Calculations on Ge-Ge bond breaking by HF in aqueous germanium etching (cluster model Ge(GeH3)(OH)2-GeH3) (no added explicit waters, c(etchant) = 1 mol dm⁻³, adduct-free direct pathway) with ωB97M-V/SMD//B3LYP-D4 (remark: this method missed its lab check; ωB97M-V's barriers for Ge and SiGe are far above those from measured etch rates) yield a ΔG‡ component at 25 °C from the electronic energy in vacuum of 191.5 kJ/mol, a ΔΔG‡_solv (continuum model, 25 °C) of -3.1 kJ/mol, a ΔZPE‡ at 25 °C of -12.0 kJ/mol, a thermal enthalpy contribution to the Gibbs free energy of activation at 25 °C of -1.4 kJ/mol and a −TΔS contribution to ΔG‡ at 25 °C of 4.4 kJ/mol. Calculations on the etch step *Zn + *OH + HF(g) + HF(g) → *Zn-F + HF(g) + H2O(g) (HF turning OH into H2O, with a second HF as the proton's relay) on wurtzite ZnO(0001) carrying 5.6 bridging OH groups per nm² (1.08 nm² slab model) with r²SCAN+rVV10 (remark: the polar slab has an unscreened field; the saddle covers only a later part of the step) yield a O-Zn distance at the transition state (a bond that the reaction breaks, longest of 3) of 3.61 Å.